PdSc2O4 [No. 60]
functional: r2SCAN meta-GGA
volume: 11.9 Å³ per atom

Zn2InNbN4 [No. 31]
functional: r2SCAN meta-GGA
density: 6.18 g/cm^3
cohesive energy of the solid: 4.36 eV atom⁻¹

zincblende zinc oxide
functional: HSE06 hybrid DFT
computed minimum direct energy gap: 2.41 eV
lab value: band gap 3.27 eV (zinc blende)

Ni2MoSe5 [No. 164]
functional: r²SCAN+rVV10
total magnetic moment per atom: 0.00 μB per atom

CaMn8Fe15O32 [P-1]
functional: r²SCAN+U
density: 4.86 g/cm^3
energy relative to the most stable decomposition products: 54 meV per atom
electronic density of states at the Fermi level N(E_F): 0.13 per eV per atom

Mn2CrSbS6 [No. 8]
functional: r²SCAN+rVV10
ΔH_f: -0.76 eV atom⁻¹

Zr3FeCo8Al4 [Pm-3m], (210) surface
functional: r2SCAN meta-GGA
specific surface energy: 2.47 J/m^2

(2 0 -3) niobium oxyphosphate surface [No. 9]
functional: r2SCAN meta-GGA
specific surface energy: 1.09 J/m^2

Cu2RuO5 [No. 10]
functional: HSE06 hybrid DFT
ΔH_f: -0.58 eV atom⁻¹

Mn2GeTaSe6 [No. 148]
functional: r²SCAN+rVV10
density: 6.11 g/cm^3
energy relative to the most stable decomposition products: 41 meV per atom
cohesive energy of the solid: 4.26 eV atom⁻¹

Sc2GeS5 [No. 59]
functional: r²SCAN+rVV10
total magnetic moment per atom: 0.00 μB per atom

LaFeSnO5 [No. 19]
functional: r²SCAN+U+rVV10
maximum atomic magnetic moment μ_max: 3.78 μ_B
magnetisation μ_0M: 0.00 T
FM stabilisation energy against the most favourable competing order: -7 meV per magnetic atom